Calculated properties

reaction Me-amd* → CH3NC(CH3)NCH2* + H* on Ru(10-15), Me-amd: N,N'-dimethylacetamidinate
functional: optB88-vdW//rev-vdW-DF2
remark: the same calculation in rev-vdW-DF2 missed its lab check
E<sub>a</sub> from the adsorbed reactant: 0.77 eV

cyclo[C(CH<sub>3</sub>)(NCH<sub>3</sub>)N(CH<sub>3</sub>)Si]_ad → SiC(CH<sub>3</sub>)(NCH<sub>3</sub>)<sub>2</sub>_ad on the (111) surface of Ir
functional: RPBE//rev-vdW-DF2
remark: only an estimate, as no saddle converged; further bonds break past the saddle; the top lies below the separated reactants or products
E<sub>a</sub> from the adsorbed reactant: 1.44 eV

decomposition of adsorbed CCHCHCO to adsorbed CHCHC and adsorbed CO on the Rh(211) surface
functional: r2SCAN+rVV10//rev-vdW-DF2
remark: the same calculation in rev-vdW-DF2 missed its lab check; the slab's lower magnetic state isn't used
E<sub>a</sub> from the adsorbed reactant: 0.21 eV

splitting of Mo(CO)3* into co-products Mo(CO)2* and CO* on the (111) face of molybdenum
functional: r2SCAN+rVV10//rev-vdW-DF2
remark: the same calculation in rev-vdW-DF2 missed its lab check
E<sub>a</sub> from the adsorbed reactant: 0.01 eV

the reaction SiCl3F* → SiCl2F* + Cl* on Si-terminated IrSi(011) (axes b < a < c)
functional: rev-vdW-DF2
remark: this method missed its lab check
E<sub>a</sub> from the adsorbed reactant: 0.74 eV
apparent activation energy relative to the gas-phase reactant: 0.32 eV

Cl transfer to the surface, SiCl<sub>2</sub>OC(CH<sub>3</sub>)(CHC(CH<sub>3</sub>)(O))* → SiClOC(CH<sub>3</sub>)(CHC(CH<sub>3</sub>)(O))* + Cl*, on Ni/Si-terminated NiSi(111)
functional: optB88-vdW//rev-vdW-DF2
remark: the same calculation in rev-vdW-DF2 missed its lab check; the surface itself rearranges
E<sub>a</sub> from the adsorbed reactant: 0.68 eV

Al(N(CH<sub>3</sub>)<sub>2</sub>)Cl<sub>2</sub>(ad) dissociation to Al(N(CH<sub>3</sub>)<sub>2</sub>)Cl(ad) + Cl(ad) over Al<sub>3</sub>Ti(110) (Al termination)
functional: rev-vdW-DF2
remark: this method missed its lab check
E<sub>a</sub> from the adsorbed reactant: 0.26 eV
apparent activation energy relative to the gas-phase reactant: -2.22 eV

surface reaction C<sub>2</sub>H<sub>6</sub>_ads → C<sub>2</sub>H<sub>5</sub>_ads + H_ads on NiAl(110), Al/Ni termination
functional: optB88-vdW//rev-vdW-DF2
remark: the same calculation in rev-vdW-DF2 missed its lab check
E<sub>a</sub> from the adsorbed reactant: 1.42 eV
apparent activation energy relative to the gas-phase reactant: 1.17 eV

reaction RhCl(PF<sub>3</sub>)* → RhCl* + PF<sub>3</sub>* on Si-terminated MnP-type RhSi(011) (axes b < a < c)
functional: r2SCAN+rVV10//rev-vdW-DF2
remark: the same calculation in rev-vdW-DF2 missed its lab check; a much lower path may exist
E<sub>a</sub> from the adsorbed reactant: 1.54 eV

splitting of adsorbed Al(CH<sub>3</sub>CH(CH<sub>2</sub>)CH<sub>3</sub>)F<sub>2</sub> into surface-bound Al(CH<sub>3</sub>CH(CH<sub>2</sub>)CH<sub>3</sub>)F and one fluorine adatom on the Al/Co-terminated (110) face of CoAl
functional: RPBE//rev-vdW-DF2
E<sub>a</sub> from the adsorbed reactant: 0.57 eV
apparent activation energy relative to the gas-phase reactant: -0.16 eV

the reaction (Cp)* → cyclo[CCHCHCHCH]* + H* on Al-terminated Al3Ta(110)
functional: RPBE//rev-vdW-DF2
E<sub>a</sub> from the adsorbed reactant: 1.75 eV

WOCl<sub>3</sub>* → WOCl<sub>2</sub>* + Cl* on W(110)
functional: RPBE//rev-vdW-DF2
remark: further bonds break past the saddle
E<sub>a</sub> from the adsorbed reactant: 0.49 eV

decomposition of adsorbed CH<sub>3</sub>N to adsorbed CH<sub>3</sub> and adsorbed N on the silicon-terminated (10-11) face of hexagonal MoSi<sub>2</sub>
functional: rev-vdW-DF2
remark: this method missed its lab check
E<sub>a</sub> from the adsorbed reactant: 2.17 eV

the reaction CH2C* → CHC* + H* on Si-terminated C54-TiSi2(111)
functional: r2SCAN+rVV10//rev-vdW-DF2
remark: the same calculation in rev-vdW-DF2 missed its lab check
E<sub>a</sub> from the adsorbed reactant: 1.20 eV

reaction SiH2Cl2* → SiHCl2* + H* on Si-terminated CoSi2(111) precovered with 5.4 SiCl per nm², 1.12 nm² cell
functional: r2SCAN+rVV10//rev-vdW-DF2
remark: the same calculation in rev-vdW-DF2 missed its lab check on clean surfaces' barriers
E<sub>a</sub> from the adsorbed reactant: 0.70 eV
activation barrier for the back reaction starting from separately adsorbed products: 1.17 eV
apparent activation energy relative to the gas-phase reactant: 0.19 eV

AlCl2I(a) → AlClI(a) + Cl(a) on the Al-terminated (001) face of θ-CuAl2
functional: r2SCAN+rVV10//rev-vdW-DF2
remark: the same calculation in rev-vdW-DF2 missed its lab check
E<sub>a</sub> from the adsorbed reactant: 0.40 eV
apparent activation energy relative to the gas-phase reactant: -1.57 eV

surface reaction AlFI<sub>3</sub>_ads → AlFI<sub>2</sub>_ads + I_ads on IrAl(110), Al/Ir termination
functional: rev-vdW-DF2
remark: this method missed its lab check; a bond is so stretched that an adsorbate may be little more than its pieces; the saddle has no imaginary mode on a rigid slab; the barrier may be too low, as DFT didn't follow the whole path
E<sub>a</sub> from the adsorbed reactant: 0.03 eV

OC(O)CFO* → CFC(O)O* + O* on Cu(111)
functional: r2SCAN+rVV10//rev-vdW-DF2
remark: the same calculation in rev-vdW-DF2 missed its lab check
E<sub>a</sub> from the adsorbed reactant: 2.15 eV

the reaction Si(CH3)2(N(C(CH3)(NCH3))(CH3))* → Si(CH3)(N(C(CH3)(NCH3))(CH3))* + CH3* on Ni(111)
functional: r2SCAN+rVV10//rev-vdW-DF2
remark: the same calculation in rev-vdW-DF2 missed its lab check
E<sub>a</sub> from the adsorbed reactant: 0.68 eV

CH<sub>2</sub>N* → CH<sub>2</sub>* + N* on the Si-terminated NbSi<sub>2</sub>(10-12) surface
functional: RPBE//rev-vdW-DF2
remark: the surface itself rearranges
E<sub>a</sub> from the adsorbed reactant: 0.92 eV